Fe$_3$V$_2$Ta (P4/mmm) by LDA -> average DOS within approximately ±0.4 eV of the Fermi level 1.052 states/eV per atom
W$_4$NbTa (P$\bar{3}$m1), substitutional Ti impurity at the Ta site, 1 of 6 replaced by PBEsol -> average DOS within approximately ±0.4 eV of the Fermi level 0.525 states/eV per atom
IrRhZnSi (F-43m), neutral Si-on-Ir antisite, 64-atom cell by LDA -> average DOS within approximately ±0.4 eV of the Fermi level 0.443 states/eV per atom
Ag3In5Sn (Cm), neutral Ag vacancy (next to 2 Ag, 6 In and 2 Sn), 27-atom cell by LDA -> average DOS within approximately ±0.4 eV of the Fermi level 0.414 states/eV per atom
Ta$_5$BGe$_3$ (P6$_3$/mcm), neutral vacant Ge site, supercell size: 36 atoms by HSE06 -> average DOS within approximately ±0.4 eV of the Fermi level 0.329 states/eV per atom
Cu$_3$Ni$_4$Co (P2/m), neutral vacant Cu site (next to 2 Co, 3 Cu and 7 Ni), supercell size: 32 atoms by PBEsol -> average DOS within approximately ±0.4 eV of the Fermi level 1.276 states/eV per atom, spin polarisation near the Fermi level -48.95 %, M$_{tot}$ per cell 13.54 μB, largest on-site spin moment 1.795 μB
V$_4$N$_3$ (I4/mmm) by BEEF-vdW -> average DOS within approximately ±0.4 eV of the Fermi level 0.664 states/eV per atom
AlMo$_2$Nb$_2$C$_3$ (P6$_3$/mmc), substitutional W impurity at the Mo site, x_W = 6.25% by r²SCAN -> average DOS within approximately ±0.4 eV of the Fermi level 0.441 states/eV per atom
Tl$_{13}$Na$_3$K$_8$ (R$\bar{3}$m), substitutional Sr impurity at the K site (12-fold site), 1 of 8 replaced by r²SCAN -> average DOS within approximately ±0.4 eV of the Fermi level 0.237 states/eV per atom
AgPd$_2$Se$_4$ (I4$_1$/amd), substitutional In impurity at the Ag site, 1 of 4 replaced by r²SCAN -> average DOS within approximately ±0.4 eV of the Fermi level 0.528 states/eV per atom
Co$_3$IrSc$_2$ (R$\bar{3}$m), neutral vacant Sc site, supercell size: 24 atoms by optPBE-vdW -> average DOS within approximately ±0.4 eV of the Fermi level 1.226 states/eV per atom, spin polarisation near the Fermi level -30.57 %, M$_{tot}$ per cell 7.654 μB, largest on-site spin moment 0.742 μB
WSnS4 (Cm) by rev-vdW-DF2 -> average DOS within approximately ±0.4 eV of the Fermi level 0.383 states/eV per atom
InGaSb2 (R3m), Pb substituting for In (site 2 of 2), 1 in 8 by r²SCAN -> average DOS within approximately ±0.4 eV of the Fermi level 0.119 states/eV per atom
TiHfBr$_6$ (P$\bar{3}$1m), substitutional Se impurity at the Br site, x_Se = 16.7% by rVV10 -> average DOS within approximately ±0.4 eV of the Fermi level 0.253 states/eV per atom, M$_{tot}$ per cell 0.000 μB, largest on-site spin moment 0.000 μB
Pt$_4$S$_2$Se$_3$Te$_3$ (P1), neutral Te-on-Pt antisite defect (next to 2 S and 4 Te), supercell size: 24 atoms by vdW-DF3-opt2 -> average DOS within approximately ±0.4 eV of the Fermi level 0.322 states/eV per atom
B11 AgTi (P4/nmm), substitutional Ta impurity at the Ti site, 1 of 16 replaced by r2SCAN-L -> average DOS within approximately ±0.4 eV of the Fermi level 0.635 states/eV per atom
Al$_2$Pt$_5$Ni (I4/mmm) by HSE06 -> average DOS within approximately ±0.4 eV of the Fermi level 0.264 states/eV per atom, spin polarisation near the Fermi level -26.44 %, largest on-site spin moment 1.247 μB
Fe$_4$ScP$_2$ (P4$_2$/mnm), substitutional Pt impurity at the Fe site, 1 of 16 replaced by HSEsol -> average DOS within approximately ±0.4 eV of the Fermi level 0.280 states/eV per atom, spin polarisation near the Fermi level -43.72 %, M$_{tot}$ per cell 40.92 μB, largest on-site spin moment 3.034 μB
In$_2$Ni$_8$P (P4/mmm), substitutional Te impurity at the P site, 1 of 4 replaced by HSE12s -> average DOS within approximately ±0.4 eV of the Fermi level 0.401 states/eV per atom
VMoSe$_3$Te (P3m1), substitutional Bi impurity at the vanadium site, 1 of 4 replaced by rMS-RPBEl -> average DOS within approximately ±0.4 eV of the Fermi level 0.328 states/eV per atom, spin polarisation near the Fermi level 20.29 %, M$_{tot}$ per cell 2.768 μB, largest on-site spin moment 1.307 μB
CuAg$_3$ (P4/nmm), substitutional Au impurity at the Cu site, x_Au = 25% by PBEsol -> average DOS within approximately ±0.4 eV of the Fermi level 0.279 states/eV per atom
LuAuAl (P31m) by r²SCAN -> average DOS within approximately ±0.4 eV of the Fermi level 0.454 states/eV per atom
Pt$_7$MnSr$_2$P$_3$ (F222) by r2SCAN+rVV10 -> average DOS within approximately ±0.4 eV of the Fermi level 0.366 states/eV per atom, spin polarisation near the Fermi level 8.38 %, largest on-site spin moment 4.361 μB
1T-TiTe$_2$, substitutional Sb impurity at the Ti site, 1 of 9 replaced by HSEsol -> average DOS within approximately ±0.4 eV of the Fermi level 0.261 states/eV per atom
SnSi$_3$ (P3m1), neutral vacant Sn site (site 1 of 3), supercell size: 36 atoms by HSE06 -> average DOS within approximately ±0.4 eV of the Fermi level 0.176 states/eV per atom
NiFePd$_2$Co$_6$ (Amm2) by LDA -> average DOS within approximately ±0.4 eV of the Fermi level 1.163 states/eV per atom, spin polarisation near the Fermi level -38.30 %, largest on-site spin moment 2.577 μB
PtFe$_2$ (Fd$\bar{3}$m), neutral Fe-on-Pt antisite defect, supercell size: 24 atoms by MS-PBEl -> average DOS within approximately ±0.4 eV of the Fermi level 0.680 states/eV per atom, spin polarisation near the Fermi level -32.19 %, M$_{tot}$ per cell 49.1 μB, largest on-site spin moment 3.121 μB
Sn$_3$AgZr$_5$ (P6$_3$/mcm), substitutional Ga impurity at the Sn site, x_Ga = 8.33% by HSE06 -> average DOS within approximately ±0.4 eV of the Fermi level 0.511 states/eV per atom
Sn$_2$MnHf$_6$ (P$\bar{6}$2m), neutral vacant Sn site, supercell size: 27 atoms by HSE12s -> average DOS within approximately ±0.4 eV of the Fermi level 0.764 states/eV per atom
Sc$_6$As$_2$Te$_3$Se (C2/m), neutral Se-on-As antisite defect, supercell size: 36 atoms by r²SCAN -> average DOS within approximately ±0.4 eV of the Fermi level 0.518 states/eV per atom
Pt$_2$Ni$_3$U (Imm2) by WC -> average DOS within approximately ±0.4 eV of the Fermi level 1.290 states/eV per atom
Hf$_5$S$_3$Se$_5$Te$_2$ (P3m1), substitutional P impurity at the Se site (site 2 of 5), 1 of 15 replaced by r2SCAN+SOC -> average DOS within approximately ±0.4 eV of the Fermi level 0.136 states/eV per atom